alpha-quartz SiO₂, F-for-O substitution paired with a vacant O site, in the q = +1 charge state
functional: r2SCAN meta-GGA
Bader atomic charge at a single Si site (distance to defect centre: 0.8 Å): 2.06 e
Bader atomic charge at a single O site (distance to defect centre: 2.0 Å): -1.61 e
Bader atomic charge at a single O site (distance to defect centre: 2.2 Å): -1.60 e
Bader atomic charge at a single Si site (distance to defect centre: 2.2 Å): 2.81 e
Bader atomic charge at a single O site (distance to defect centre: 2.6 Å): -1.62 e
Bader atomic charge at a single Si site (distance to defect centre: 2.8 Å): 3.23 e